Calculated properties

compound, symmetry, case, theory, remark, result
Ni₈MoV, P4/m, uniaxial strain ε = -0.8% along [100], r2SCAN, -, "electronic density of states near the Fermi level (within about 0.2 eV) 1.119 states/eV per atom; strain energy per atom 0.441 meV per atom; σ (uniaxial, tension positive) -1.394 GPa"
Pd₂B, P6₃/mmc, -, r2SCAN, -, electronic density of states near the Fermi level (within about 0.2 eV) 0.484 states/eV per atom
HfMnAg, I4mm, -, HSE06, -, electronic density of states near the Fermi level (within about 0.2 eV) 0.413 states/eV per atom; spin polarization P close to the Fermi level -56.30 %; largest atomic spin magnetic moment 3.852 Bohr magnetons
Pd₂Ta₃, I4/mmm, -, WC, -, electronic density of states near the Fermi level (within about 0.2 eV) 0.698 states/eV per atom
InAu₆Sb, Pmm2, uniaxial strain ε = +3% along [100], HSE06, "doubtful: the k-mesh, or the interpolation on it, may be too coarse", electronic density of states near the Fermi level (within about 0.2 eV) 0.263 states/eV per atom
GaFe₃Mg₂, R-3m, -, r2SCAN, -, electronic density of states near the Fermi level (within about 0.2 eV) 0.580 states/eV per atom; spin polarization P close to the Fermi level -58.95 %; largest atomic spin magnetic moment 2.710 Bohr magnetons; μ_orb of the most magnetic element 0.053 Bohr magnetons
CsTlRuBr6, F-43m, -, PBEsol, -, electronic density of states near the Fermi level (within about 0.2 eV) 0.621 states/eV per atom; spin polarization P close to the Fermi level -99.61 %; largest atomic spin magnetic moment 1.333 Bohr magnetons
CaPdAuGa2, I-4m2, at 2.5 GPa, HSE06, -, electronic density of states near the Fermi level (within about 0.2 eV) 0.356 states/eV per atom
Ta₅C₄N, R-3m, -, PBEsol, -, electronic density of states near the Fermi level (within about 0.2 eV) 0.305 states/eV per atom; G_VRH 210.4 GPa; E_VRH 523.7 GPa; C11 623.1 GPa; C12 177.2 GPa; C13 230.3 GPa
PtIn7, Fm-3m, -, rMS-RPBEl, -, electronic density of states near the Fermi level (within about 0.2 eV) 0.501 states/eV per atom
HgCaAs, P6₃/mmc, -, r2SCAN, -, electronic density of states near the Fermi level (within about 0.2 eV) 0.392 states/eV per atom
SeO2, P42/mnm, -, PBEsol+D3(BJ), -, electronic density of states near the Fermi level (within about 0.2 eV) 0.047 states/eV per atom
AlIn₂P₃, I4/mmm, constrained to the In₂AlAs₃ lattice, PBEsol, -, electronic density of states near the Fermi level (within about 0.2 eV) 0.527 states/eV per atom
Pt₂SnSSe₅, P3m1, +1% biaxial strain parallel to (0001), r²SCAN+D3(BJ), -, electronic density of states near the Fermi level (within about 0.2 eV) 0.100 states/eV per atom; strain energy per atom 2.214 meV per atom; ⟨σ∥⟩ (tension positive) 1.574 GPa
Sn₄Ag₂Pt, C2/m, -, PBEsol, -, electronic density of states near the Fermi level (within about 0.2 eV) 0.326 states/eV per atom; G_VRH 28.92 GPa; E_VRH 78.03 GPa; isotropic Poisson ratio (VRH) 0.349; longitudinal sound speed in the polycrystalline material 3.603 km s⁻¹; shear sound speed (polycrystalline) 1.735 km s⁻¹
Ti₃Se₅Te, R3, constrained to the Hf₃Se₅Te lattice, N12, -, electronic density of states near the Fermi level (within about 0.2 eV) 0.456 states/eV per atom
AlPbZnZr, Pmmm, -, LDA, -, electronic density of states near the Fermi level (within about 0.2 eV) 0.444 states/eV per atom; G_VRH 39.79 GPa; E_VRH 105.1 GPa; isotropic Poisson ratio (VRH) 0.321; longitudinal sound speed in the polycrystalline material 4.167 km s⁻¹; shear sound speed (polycrystalline) 2.139 km s⁻¹
NaVS2, R3m, -, PBEsol, not the ground state, electronic density of states near the Fermi level (within about 0.2 eV) 1.039 states/eV per atom; ⟨vF⟩ 0.843 10⁵ m/s; spin polarization P close to the Fermi level 98.72 %; largest atomic spin magnetic moment 1.811 Bohr magnetons
TiPt2Se3Te3, P31m, +2.4% biaxial strain in the (0001) plane, r²SCAN-L, -, electronic density of states near the Fermi level (within about 0.2 eV) 0.173 states/eV per atom
ZrTiPd2Cu2Al2, P-4m2, +1.5% uniaxial strain along [001], r2SCAN, -, "electronic density of states near the Fermi level (within about 0.2 eV) 0.434 states/eV per atom; strain energy per atom 0.868 meV per atom; σ (uniaxial, tension positive) 1.119 GPa"
RuTlCsF₆, F-43m, -, r2SCAN, "doubtful: the average over energy may be far from the value at the Fermi level itself, and can even change the other way", electronic density of states near the Fermi level (within about 0.2 eV) 0.911 states/eV per atom
Rh, Fm-3m, -1.2% uniaxial strain along [111], LDA, -, "electronic density of states near the Fermi level (within about 0.2 eV) 1.230 states/eV per atom; ⟨vF⟩ 6.418 10⁵ m/s; strain energy per atom 3.381 meV per atom; σ (uniaxial, tension positive) -6.914 GPa"
NiRu₂Nb, P4/mmm, -3.6% biaxial strain parallel to (100), LDA, -, electronic density of states near the Fermi level (within about 0.2 eV) 0.873 states/eV per atom; ⟨vF⟩ 4.100 10⁵ m/s
Al₄PdSc₅, P4/mmm, -, PBEsol, doubtful, electronic density of states near the Fermi level (within about 0.2 eV) 0.405 states/eV per atom
CuPd₂Ir₃, P-3m1, under 3 GPa pressure, vdW-DF-C09, -, electronic density of states near the Fermi level (within about 0.2 eV) 1.330 states/eV per atom
Ni₆CoW, P4/mmm, -, HSEsol, -, electronic density of states near the Fermi level (within about 0.2 eV) 0.272 states/eV per atom; spin polarization P close to the Fermi level 33.69 %; largest atomic spin magnetic moment 2.394 Bohr magnetons
TiSnTaS6, R3, -, r2SCAN, -, electronic density of states near the Fermi level (within about 0.2 eV) 0.199 states/eV per atom
CoMn₅, Cmmm, -, PBEsol, "doubtful: the run may have ended in a false, metastable or unconverged electronic or spin state", electronic density of states near the Fermi level (within about 0.2 eV) 1.521 states/eV per atom
In₂CaSb, P4/mmm, under 3 GPa pressure, HSE06, -, electronic density of states near the Fermi level (within about 0.2 eV) 0.433 states/eV per atom
Cu₄AgCo₃, Cm, [100]–[010] shear strain: +3.38%, PBEsol, -, electronic density of states near the Fermi level (within about 0.2 eV) 0.872 states/eV per atom; spin polarization P close to the Fermi level -58.08 %; largest atomic spin magnetic moment 1.654 Bohr magnetons; strain energy per atom 1.878 meV per atom; shear stress τ 1.491 GPa
V₂Ta, Cmmm, uniaxial strain ε = -0.8% along [100], SOGGA, -, electronic density of states near the Fermi level (within about 0.2 eV) 1.579 states/eV per atom
CaYSeS, R3m, -, BEEF-vdW, -, electronic density of states near the Fermi level (within about 0.2 eV) 0.380 states/eV per atom; ⟨vF⟩ 5.739 10⁵ m/s